DFT results

1. InGaO3 II: DFT-r2SCAN temperature coefficient of the conduction band edge at 300 K (fixed lattice) -0.19 meV/K, zero-point renormalization of the conduction band minimum at fixed lattice parameters -111 meV, conduction band edge shift at 300 K (fixed lattice) -140 meV
2. monoclinic ZnWO4: DFT-r2SCAN valence band edge slope dE_v/dT at 300 K with fixed lattice parameters 0.32 meV/K, shift of the valence band top due to zero-point vibrations in a fixed cell 236 meV, phonon-induced shift of the valence band top at T = 300 K in a fixed cell 292 meV
3. tetragonal PbTiO3 (space group P4mm): DFT-r2SCAN temperature coefficient of the conduction band edge at 300 K (fixed lattice) -0.12 meV/K, zero-point renormalization of the conduction band minimum at fixed lattice parameters -157 meV, conduction band edge shift at 300 K (fixed lattice) -182 meV
4. Cu2HgSiSe4 (space group Pmn21): DFT-r2SCAN temperature coefficient of the conduction band edge at 300 K (fixed lattice) 0.00 meV/K, zero-point renormalization of the conduction band minimum at fixed lattice parameters -13 meV, conduction band edge shift at 300 K (fixed lattice) -10 meV
5. tetragonal As4 Be1 Cd1 Ge2 (space group I-4): DFT-r2SCAN valence band edge slope dE_v/dT at 300 K with fixed lattice parameters 0.12 meV/K, shift of the valence band top due to zero-point vibrations in a fixed cell 18 meV, phonon-induced shift of the valence band top at T = 300 K in a fixed cell 43 meV
6. monoclinic barium strontium oxide Ba5SrO6 (space group C2/m): DFT-r2SCAN temperature coefficient of the conduction band edge at 300 K (fixed lattice) 0.05 meV/K, zero-point renormalization of the conduction band minimum at fixed lattice parameters -111 meV, conduction band edge shift at 300 K (fixed lattice) -77 meV
7. monoclinic magnesium zinc oxide MgZn2O3 (space group Cc): DFT-r2SCAN temperature coefficient of the conduction band edge at 300 K (fixed lattice) -0.19 meV/K, zero-point renormalization of the conduction band minimum at fixed lattice parameters -103 meV, conduction band edge shift at 300 K (fixed lattice) -134 meV
8. alpha-B: DFT-r2SCAN valence band edge slope dE_v/dT at 300 K with fixed lattice parameters 0.02 meV/K, shift of the valence band top due to zero-point vibrations in a fixed cell 36 meV, phonon-induced shift of the valence band top at T = 300 K in a fixed cell 37 meV
9. double perovskite Ba2YSbO6: DFT-r2SCAN temperature coefficient of the conduction band edge at 300 K (fixed lattice) -0.77 meV/K, zero-point renormalization of the conduction band minimum at fixed lattice parameters -287 meV, conduction band edge shift at 300 K (fixed lattice) -435 meV
10. alpha-AgGaO2 (space group R-3m): DFT-r2SCAN valence band edge slope dE_v/dT at 300 K with fixed lattice parameters 0.02 meV/K, shift of the valence band top due to zero-point vibrations in a fixed cell 91 meV, phonon-induced shift of the valence band top at T = 300 K in a fixed cell 82 meV
11. cubic ordered Cd0.25Zn0.75Te (space group P-43m): DFT-r2SCAN temperature coefficient of the conduction band edge at 300 K (fixed lattice) -0.14 meV/K, zero-point renormalization of the conduction band minimum at fixed lattice parameters -15 meV, conduction band edge shift at 300 K (fixed lattice) -49 meV
12. β-Y2Si2O7 (space group C2/m): DFT-r2SCAN temperature coefficient of the conduction band edge at 300 K (fixed lattice) -0.32 meV/K, zero-point renormalization of the conduction band minimum at fixed lattice parameters -212 meV, conduction band edge shift at 300 K (fixed lattice) -262 meV
13. 1T-ZrSe2 (space group P-3m1): DFT-r2SCAN temperature coefficient of the conduction band edge at 300 K (fixed lattice) -0.04 meV/K, zero-point renormalization of the conduction band minimum at fixed lattice parameters -28 meV, conduction band edge shift at 300 K (fixed lattice) -30 meV
14. orthorhombic Al5 P3 Se3 (space group Pmm2): DFT-r2SCAN temperature coefficient of the conduction band edge at 300 K (fixed lattice) -0.15 meV/K, zero-point renormalization of the conduction band minimum at fixed lattice parameters -48 meV, conduction band edge shift at 300 K (fixed lattice) -75 meV
15. YBi(PO4)2 (space group I-4m2): DFT-r2SCAN valence band edge slope dE_v/dT at 300 K with fixed lattice parameters 0.33 meV/K, shift of the valence band top due to zero-point vibrations in a fixed cell 261 meV, phonon-induced shift of the valence band top at T = 300 K in a fixed cell 313 meV
16. tetragonal cesium nickel fluoride Cs3NiF7 (space group P4/mbm): DFT-r2SCAN (remark: The zero-point shift is larger than 1.5 eV, far beyond any that we have tested, so it's doubtful; By 300 K the gap moves by over half of itself, which is too much for a theory of second order) temperature coefficient of the conduction band edge at 300 K (fixed lattice) -0.52 meV/K, zero-point renormalization of the conduction band minimum at fixed lattice parameters -1263 meV, conduction band edge shift at 300 K (fixed lattice) -1383 meV